First-principles data

1. Ti7In (Cmmm, orthorhombic), at 3 GPa: LDA D(E) averaged from about 0.2 eV below to about 0.2 eV above EF 1.375 states/eV per atom
2. Rh5Co (P-3m1, trigonal), ε_biax = +0.5% in the (0001) plane: rVV10 D(E) averaged from about 0.2 eV below to about 0.2 eV above EF 1.444 states/eV per atom, DOS spin polarization near EF -8.45 %, largest atomic spin magnetic moment 1.808 μB, μ_orb of the most magnetic element 0.113 μB, energy difference ΔE with respect to the unstrained lattice 1.137 meV/atom, mean biaxial stress (tension positive) 2.520 GPa
3. BiFeO3 (R3c, rhombohedral): PBEsol (remark: not the ground state) D(E) averaged from about 0.2 eV below to about 0.2 eV above EF 0.619 states/eV per atom, DOS spin polarization near EF -64.72 %, largest atomic spin magnetic moment 2.795 μB; vs experiment: ordered moment = 3.7 μB (perovskite, for Fe, neutron diffraction)
4. Ta2Nb2VN5 (P-6m2, hexagonal), ε_biax = +3% in the (0001) plane: PBEsol D(E) averaged from about 0.2 eV below to about 0.2 eV above EF 0.143 states/eV per atom, energy difference ΔE with respect to the unstrained lattice 41.90 meV/atom, mean biaxial stress (tension positive) 20.89 GPa
5. Ta2SiGe (Pmmm, orthorhombic): PBEsol D(E) averaged from about 0.2 eV below to about 0.2 eV above EF 0.426 states/eV per atom, mean Fermi speed 7.888 10⁵ m/s
6. NpFe2Ge2 (I4/mmm, tetragonal): PBEsol+SOC (remark: doubtful) D(E) averaged from about 0.2 eV below to about 0.2 eV above EF 1.913 states/eV per atom, largest atomic spin magnetic moment 0.014 μB
7. VCrPt6 (P4/mmm), +1.5% biaxial strain in the (001) plane: HSE06 (remark: doubtful: the cells may be in different spin or electronic states, so their differences needn't come from the stated change) D(E) averaged from about 0.2 eV below to about 0.2 eV above EF 0.515 states/eV per atom, DOS spin polarization near EF 34.93 %, largest atomic spin magnetic moment 3.528 μB, energy difference ΔE with respect to the unstrained lattice -4.624 meV/atom, mean biaxial stress (tension positive) 4.149 GPa
8. Rb2NbI6 (Fm-3m, cubic): rSCAN D(E) averaged from about 0.2 eV below to about 0.2 eV above EF 1.060 states/eV per atom